DFT results

Calculations on the CHC adlayer on the Si-terminated HfSi(210) surface (b < c < a) (A = 1.07 nm²) with rev-vdW-DF2 (remark: not checked against measurements; at best metastable in rev-vdW-DF2; a forced packing, past saturation) yield a mean formation energy per adsorbate at 9.4 per nm², against CH4(g) and H2(g) of 3.73 eV. With r2SCAN meta-GGA, we obtain for an O atom (bonded to 1 In and 3 Zn; 2.71 Å from the defect) at an O vacancy (charge 0; the missing O was bonded to 1 In, 1 Ga and 2 Zn; nearest metals Ga at 1.5 Å, In at 1.9 Å, Zn at 2.2 Å, Zn at 2.5 Å and In at 3.5 Å) in a-InGaZnO4 cooled at a rate of 270 × 10¹² K/s (remark: such values missed their lab check; a learned potential made the glass) a ¹⁷O quadrupole coupling constant (C_Q) of 1.81 MHz and an EFG asymmetry parameter η of 0.21.